Computed values

When a copper dopant on a hafnium site in HfZrO4 [Pc, monoclinic] (total spin moment of 3 μB in the 0 charge state and 2 μB in the -1 charge state) is calculated with DFT-HSE06 (remark: the same atoms are lower as another defect; the spin is unsure; the host also self-traps holes; such barriers missed their lab check, and real ones can be far lower), the classical hole capture barrier at charge -1 from the configuration coordinate diagram is 0.00 eV and the Marcus barrier for valence-band hole capture by the -1 charge state is 0.00 eV.